HSE predicts that interstitial-type O defect near the boundary of non-crystalline Al<sub>2</sub>O<sub>3</sub> on non-crystalline SiO<sub>2</sub> (inside the amorphous SiO<sub>2</sub> film, 0.1 Å off interface 2, +1 state bonded to 1 aluminum and 1 oxygen, -2 state bonded to 3 aluminum) (remark: one site in one model; a metastable level; this method missed its lab check) has a transition level above valence band of amorphous SiO2 (-1/-2) of 1.72 eV and a transition level below conduction band of amorphous SiO2 (-1/-2) of 5.76 eV.
CCSD(T)//ωB97X-D3(BJ) gives the exchange reaction TiH<sub>2</sub>F<sub>2</sub>(g) + AlH<sub>3</sub>(g) → TiH<sub>3</sub>F(g) + AlH<sub>2</sub>F(g) (remark: not checked against measurements) a reaction enthalpy at 298 K of 43.6 kJ/mol.
r2SCAN+rVV10 gives initially clean Au(111) after adsorption of 10.3 O atoms per nm² (0.87 nm² supercell) (remark: a rebuilt layer, which a real surface needn't reach; this method missed its lab check on level shifts) a work function of 5.93 eV and a change in work function from the unmodified surface of 0.66 eV.
RPBE//r2SCAN+rVV10 gives the removal of one surface atom as Co(g) on initially clean Co(0001) after adsorption of 28.5 H atoms per nm² (0.63 nm² supercell) (remark: not checked against measurements; a lower structure may exist; an upper bound; its electronic state is in doubt) a removal energy (at the easiest site found, with any ligands taken from the surface) of 4.75 eV.
RPBE//rev-vdW-DF2 predicts that *Ni(CH<sub>2</sub>CHCH<sub>2</sub>)<sub>2</sub> decomposition to *Ni(CH<sub>2</sub>CHCH<sub>2</sub>) + *CH<sub>2</sub>CHCH<sub>2</sub> over the Si-terminated (111) facet of NiSi<sub>2</sub> already covered by 7.8 Cl adatoms per nm² (supercell area of 1.15 nm²) (remark: the surface itself rearranges; the layer rearranges into a higher form than its reference, and a lower one may exist) has an energy of the transition state relative to the gas-phase reactant of 2.22 eV.
LAK with a full core hole on r2SCAN geometries gives an O atom (neighbours Ga at 1.82 Å (which has 4 O), Zn at 1.94 Å (4 O), In at 2.08 Å (5 O)) in amorphous In-Ga-Zn-O (In:Ga:Zn = 1:3:2) (quenched, defect-free, sample ID 5, 1 eV broadening applied, energy calibrant: measured ZnO peak) (remark: not checked against measurements; a learned potential made the glass) a peak cross-section of the O K-edge absorption (the only peak) of 1.20 Mb.
LAK on r2SCAN geometries gives an O atom (bonded to 4 In; 3.59 Å from the defect) at an O vacancy holding one H (charge +1; as H on metal; the missing O was bonded to 4 In; nearest metals In at 2.0 Å, In at 2.1 Å, In at 2.2 Å, In at 2.9 Å and In at 3.5 Å) in a-In<sub>2</sub>O<sub>3</sub> (remark: such values missed their lab check; a learned potential made the glass) a quadrupole coupling C_Q of ¹⁷O of 4.31 MHz.
r²SCAN predicts that a Ge dangling bond back-bonded to three Si atoms near the SiO<sub>2</sub>/relaxed Si<sub>0.75</sub>Ge<sub>0.25</sub>(001) interface (0.5 Å into the Si0.75Ge0.25 from interface 2, total charge 0, reaction: Ge• + HF → Ge-F + H) (remark: one path at one site in one model; not checked against measurements) has a forward barrier of 1.93 eV, a reverse barrier of 0.38 eV and a reaction energy (final less initial state) of 1.56 eV.
r2SCAN ΔSCF on r2SCAN+rVV10 geometries predicts that a surface Hf atom (bonded to 5 O, and to N of the adsorbate; 0.8 Å below the adsorbate-free surface's top heavy atom) beside intact adsorbed N2H4 on bare monoclinic HfO2(001) (coverage 0.95 per nm²) (remark: its lab check passed, but had no case like this; the surface is metastable, as it has a lower form; its calibration, in a metal, may not carry over; less sure for a transition metal in a compound) has a core-level Hf 4f7/2 binding energy (from the vacuum level of the adsorbate-free surface, calibrated to one measured line) of 22.26 eV.
HSE06 on r2SCAN geometries gives an O atom (bonded to 1 In and 3 Zn; 3.35 Å from the defect) at interstitial H (charge +1; as a hydroxyl; nearest metals Zn at 2.5 Å, In at 2.6 Å, In at 2.7 Å, Zn at 2.9 Å and In at 3.1 Å) in amorphous In-Ga-Zn oxide (In:Ga:Zn = 2:1:2) (remark: such values missed their lab check; a learned potential made the glass) a quadrupole coupling C_Q of ¹⁷O of -3.53 MHz.
HSE gives the S_Si point defect near the SiO<sub>2</sub>/Si(001) interface (4.0 Å from interface 1 on the Si side) (remark: one site in one model; this method missed its lab check) a transition level above valence band of Si (+2/+1) of 0.16 eV and a transition level above valence band of Si (+1/0) of 0.90 eV.
r²SCAN predicts that boron interfacial diffusion at the coincidence-lattice interface of W(110) against N-terminated TiN(111) (near-coincidence 14:13 cell, rotated through 0.8°, TiN layer under 0.8% and -2.2% in-plane strain) (remark: this method missed its lab check; an idealized interface) has an energy of the substitutional B above the most stable state of B there of 0.53 eV and an energy of the interstitial B above the most stable state of B there of 0.00 eV.